Calculated properties

1. V$_{3}$GaC in Cmcm: r2SCAN rigidity modulus 93 GPa, Young's modulus 241 GPa